[r²SCAN] orthorhombic ZrSi2 [Cmcm], (100) cleavage, C49 structure, axes c < a < b, cut through an atomic plane whose atoms are split between the two faces, 1 Zr + 1 Si per cell outermost on one face and 1 Zr + 3 Si per cell on the other (remark: r2SCAN probably overstates the clean faces' magnetism; this cut was chosen for its relaxed work, and a flat one may break fewer bonds): energy per unit area to pull the two half-crystals rigidly apart by 1.4 Å = 2.798 J/m^2, energy per unit area to pull the two half-crystals rigidly apart by 1.9 Å = 3.432 J/m^2, energy per unit area to pull the two half-crystals rigidly apart by 2.6 Å = 3.877 J/m^2, energy per unit area to pull the two half-crystals rigidly apart by 3.6 Å = 4.118 J/m^2, unrelaxed cleavage energy at full separation = 4.278 J/m^2
[r²SCAN] orthorhombic TiSi2 [Cmcm], (001) cleavage, C49 (a < c < b), cut at a 1.78 Å interlayer spacing, terminations Ti+Si / Ti+Si: energy per unit area to pull the two half-crystals rigidly apart by 0.15 Å = 0.144 J/m^2, energy per unit area to pull the two half-crystals rigidly apart by 0.3 Å = 0.502 J/m^2, energy per unit area to pull the two half-crystals rigidly apart by 0.45 Å = 0.982 J/m^2, energy per unit area to pull the two half-crystals rigidly apart by 0.55 Å = 1.332 J/m^2, energy per unit area to pull the two half-crystals rigidly apart by 0.6 Å = 1.509 J/m^2, energy per unit area to pull the two half-crystals rigidly apart by 0.8 Å = 2.158 J/m^2
[r²SCAN] cubic Rh [Fm-3m], (111) cleavage with Re replacing Rh atoms at the fracture plane, Re areal density 4.0 nm⁻², i.e. 1 per 4 in-plane primitive cells, uncharged cell, interlayer spacing 2.19 Å at the cut (remark: r2SCAN probably overstates the clean faces' magnetism): unrelaxed cleavage energy at full separation = 5.034 J/m^2
[r²SCAN] cubic Cu [Fm-3m], (111) cleavage with Ag replacing Cu atoms at the fracture plane, Ag areal density 18.09 nm⁻², i.e. 1 per 2D primitive cell, uncharged cell, interlayer spacing 2.06 Å at the cut: energy per unit area to pull the two half-crystals rigidly apart by 2.2 Å = 1.934 J/m^2, unrelaxed cleavage energy at full separation = 2.115 J/m^2
[r²SCAN] cubic AlSb [F-43m], (111) cleavage, complementary Al- and Sb-terminated surfaces, initial interplanar distance 2.67 Å at the cleavage plane: energy per unit area to pull the two half-crystals rigidly apart by 1.05 Å = 1.122 J/m^2, energy per unit area to pull the two half-crystals rigidly apart by 1.4 Å = 1.500 J/m^2, energy per unit area to pull the two half-crystals rigidly apart by 1.9 Å = 1.865 J/m^2, energy per unit area to pull the two half-crystals rigidly apart by 2.6 Å = 2.097 J/m^2, energy per unit area to pull the two half-crystals rigidly apart by 3.6 Å = 2.188 J/m^2
[r2SCAN+rVV10] trigonal SnS2 [P-3m1], (0001) cleavage, 1T polytype, split across a 3.03 Å interplanar gap, sulfur exposed on both sides: energy per unit area to pull the two half-crystals rigidly apart by 1.05 Å = 0.107 J/m^2, energy per unit area to pull the two half-crystals rigidly apart by 1.4 Å = 0.143 J/m^2, energy per unit area to pull the two half-crystals rigidly apart by 1.9 Å = 0.182 J/m^2, energy per unit area to pull the two half-crystals rigidly apart by 2.6 Å = 0.216 J/m^2, energy per unit area to pull the two half-crystals rigidly apart by 3.6 Å = 0.242 J/m^2, unrelaxed cleavage energy at full separation = 0.280 J/m^2
[r²SCAN] CaO [Fm-3m], cleavage on the (211) plane, cut between atomic planes 0.98 Å apart, with Ca and O outermost on both sides: energy per unit area to pull the two half-crystals rigidly apart by 0.15 Å = 0.100 J/m^2, energy per unit area to pull the two half-crystals rigidly apart by 0.3 Å = 0.356 J/m^2, energy per unit area to pull the two half-crystals rigidly apart by 0.45 Å = 0.714 J/m^2, energy per unit area to pull the two half-crystals rigidly apart by 0.6 Å = 1.135 J/m^2, energy per unit area to pull the two half-crystals rigidly apart by 0.8 Å = 1.738 J/m^2, energy per unit area to pull the two half-crystals rigidly apart by 1.05 Å = 2.490 J/m^2